DFT results

compound	space group	case	method	remark	result
m-hafnium oxide	-	Ag substitutional on Hf (AgHf), charge -1, atom: O with 3 Hf at 2.04 to 2.16 Å, 3.0 Å from the defect	HSE06 ΔSCF on r2SCAN geometries	such values missed their lab check	core-level O 1s binding-energy shift (relative to the same site in the perfect crystal) -1.04 eV; core-level O 1s binding-energy shift (relative to the mean over O's sites in the perfect crystal) -0.78 eV
bare a-InGaZnO4 surface	-	O atom (bonded to C) of intact adsorbed CoCp(CO)2, coverage = 0.86/nm2	HSE06 ΔSCF on r2SCAN+rVV10 geometries	not checked against measurements; one small patch, and a learned potential made the glass; a bond of the surface opens	core-level O 1s binding-energy shift (relative to O bonded to C in gaseous CoCp(CO)2) 0.26 eV
SiO2/Si(001) system with nitrogen incorporation	-	O atom (bonded to 2 Si at 1.62 to 1.65 Å with an angle of 153°; 3.1 Å from the defect's centre; 0.9 Å into the amorphous SiO2 from the interface) at an N dangling bond (backed by two Si) with S in place of the N (charge 0; 2.1 Å into the amorphous SiO2 from the interface) in a stack	r2SCAN ΔSCF on HSE06 geometries	atoms' shifts narrowly missed their lab check; one small model of the interface	core-level O 1s binding-energy shift (relative to the mean line inside the amorphous SiO2 without the defect) -0.68 eV
wurtzite ZnO	P63mc	Cu on Zn's site next to a vacancy of O, charge +1, atom: O with 1 Cu at 1.88 Å and 3 Zn at 1.93 to 1.98 Å, 1.9 Å from the defect	r2SCAN ΔSCF	such values missed their lab check	core-level O 1s binding-energy shift (relative to the perfect crystal) 0.19 eV; initial-state part of the O 1s shift (relative to the perfect crystal) 0.33 eV; final-state (screening) part of the O 1s shift (relative to the perfect crystal) -0.14 eV
silylated SiO2 (α-cristobalite, (101) face) with 2.4 –OSi(CH₃)₃ and 2.4 residual OH per nm²	-	O atom (in CO2; bonded to C) of reacted CO2 (turned into C2H3O2 (with CH3 from the slab, on Si)), coverage = 0.61/nm2	r2SCAN ΔSCF on r2SCAN+rVV10 geometries	not checked against measurements; one of several forms of this termination; other products may be lower	core-level O 1s binding-energy shift (relative to O bonded to C in gaseous CO2) -4.36 eV; initial-state part of the O 1s shift (relative to O bonded to C in gaseous CO2) -2.42 eV; final-state (screening) part of the O 1s shift (relative to O bonded to C in gaseous CO2) -1.94 eV
sapphire (alumina)	-	Mg–vacancy defect pair (MgAl–VO), charge +1, atom: O with 3 Al at 1.80 to 1.95 Å and 1 Mg at 1.91 Å, 1.9 Å from the defect	HSE06 ΔSCF on r2SCAN geometries	such values missed their lab check	core-level O 1s binding-energy shift (relative to the perfect crystal) -0.16 eV
a-InGaZnO (In:Ga:Zn = 4:2:3)	-	O atom (neighbours In at 2.07 Å (which has 5 O), In at 2.09 Å (4 O), In at 2.20 Å (6 O); 2.55 Å from the defect) at an O vacancy holding one H (charge +1; as H on metal; the missing O was bonded to 3 In; nearest metals In at 2.1 Å, In at 2.2 Å, In at 2.4 Å, In at 3.1 Å and In at 3.2 Å)	LAK ΔSCF on r2SCAN geometries	not checked against measurements; a learned potential made the glass; without the cell's charged background, about 0.2 eV higher per unit of positive charge	core-level O 1s binding-energy shift (relative to its element's mean in the defect-free film) -0.12 eV
β-Si3N4(0001) with 6.0 NH2 and 6.0 NH per nm²	-	O atom (bonded to N and Si of the surface) of reacted atomic O (turned into H2NO (with NH2 from the slab, on Si)), coverage 0.67 per nm²	PBEsol ΔSCF on r2SCAN+rVV10 geometries	not checked against measurements; other products may be lower	core-level O 1s binding-energy shift (relative to O bonded to 2 H in gaseous H2O) -3.45 eV
a-In-Ga-O (cation ratio In:Ga = 2:1)	-	O atom (of a hydroxyl; neighbours In at 2.19 Å (which has 6 O), In at 2.23 Å (6 O), In at 2.40 Å (5 O); H at 0.980 Å; 0.98 Å from the defect) at interstitial H (charge +1; as a hydroxyl; nearest metals In at 2.6 Å, In at 2.6 Å, In at 2.9 Å, In at 3.2 Å and Ga at 3.4 Å)	HSE06 ΔSCF on r2SCAN geometries	a learned potential made the glass; without the cell's charged background, about 0.2 eV higher per unit of positive charge	core-level O 1s binding-energy shift (relative to its element's mean in the defect-free film) 1.69 eV
TiN(001)/a-HfO2/TiN(001) stack with 5.2 extra O atoms per nm²	-	O atom (bonded to 1 Al at 1.76 Å and 2 Hf at 2.03 to 2.08 Å; bonded to the added Al; 4.0 Å into the amorphous HfO2 from the electrode's outer plane) at Al on Hf's site (3.1 Å into the amorphous HfO2 from the electrode's outer plane) in a stack	LAK ΔSCF on r2SCAN geometries	atoms' shifts narrowly missed their lab check; one small model of the interface; the stack has a lower, rebuilt form; includes a wider rearrangement of the stack	core-level O 1s binding-energy shift (relative to the same atom without the defect) 0.06 eV
orthorhombic-phase (100) HfO2 on top of a-SiO2	-	O atom (bonded to 1 Si at 1.64 Å and 2 Hf at 2.16 to 2.17 Å; 0.1 Å into the amorphous SiO2 from the interface) in a stack	r2SCAN ΔSCF on HSE06 geometries	atoms' shifts narrowly missed their lab check; one small model of the interface; includes this model's interface dipole	core-level O 1s binding-energy shift (relative to the mean line inside the orthorhombic HfO2) 0.49 eV
(0001) GaN capped with HfO2	-	O atom (bonded to 2 Hf at 1.95 to 2.05 Å with an angle of 103°; 1.8 Å into the amorphous HfO2 from the interface at the N face (000-1) of GaN) in a stack	r2SCAN ΔSCF on HSE06 geometries	atoms' shifts narrowly missed their lab check; one small model of the interface	core-level O 1s binding-energy shift (relative to the mean line inside the amorphous HfO2) -0.70 eV
beta-Ga2O3	C2/m	C on O's site, charge -2, on the O site with 4 Ga at 1.87 to 2.07 Å, atom: O with 4 Ga at 1.81 to 2.32 Å, 2.8 Å from the defect	r2SCAN ΔSCF	such values missed their lab check	core-level O 1s binding-energy shift (relative to the same site in the perfect crystal) -1.44 eV; core-level O 1s binding-energy shift (relative to the mean over O's sites in the perfect crystal) -1.34 eV; initial-state part of the O 1s shift (relative to the same site in the perfect crystal) -1.42 eV; final-state (screening) part of the O 1s shift (relative to the same site in the perfect crystal) -0.02 eV
a-InGaZnO (In:Ga:Zn = 5:1:6)	-	O atom (neighbours Zn at 1.94 Å (which has 3 O), In at 2.09 Å (6 O), In at 2.16 Å (6 O); 3.1 Å from the defect) at an O vacancy (charge 0; the missing O was bonded to 1 In, 1 Ga and 1 Zn; nearest metals Zn at 1.5 Å, Ga at 1.7 Å, In at 2.7 Å, Zn at 3.2 Å and Zn at 3.4 Å)	r2SCAN ΔSCF	not checked against measurements; a learned potential made the glass; it may ionize in a larger cell	core-level O 1s binding-energy shift (relative to its element's mean in the defect-free film) -1.26 eV
amorphous Al2O3/amorphous InGaZn4O7 heterostructure	-	O atom (bonded to 2 Al at 1.77 to 1.90 Å and 1 Ga at 1.86 Å; 0.4 Å into the amorphous Al2O3 from the interface) in a stack	PBEsol ΔSCF on HSE06 geometries	atoms' shifts narrowly missed their lab check; one small model of the interface; includes this model's interface dipole	core-level O 1s binding-energy shift (relative to the mean line inside the amorphous InGaZn4O7) 1.13 eV; initial-state part of the O 1s shift (relative to the mean line inside the amorphous InGaZn4O7) 0.12 eV; final-state (screening) part of the O 1s shift (relative to the mean line inside the amorphous InGaZn4O7) 1.01 eV
amorphous Al2O3 on amorphous InGaZnO4	-	O atom (bonded to 1 Ga at 1.91 Å, 2 Zn at 2.02 to 2.27 Å and 1 In at 2.25 Å; 2.4 Å from the defect's centre; 5.1 Å into the amorphous InGaZnO4 from the interface) at an O vacancy (charge 0; 6.4 Å into the amorphous InGaZnO4 from the interface) in a stack	HSE06 ΔSCF	atoms' shifts narrowly missed their lab check; one small model of the interface	core-level O 1s binding-energy shift (relative to the mean line inside the amorphous InGaZnO4 without the defect) 0.22 eV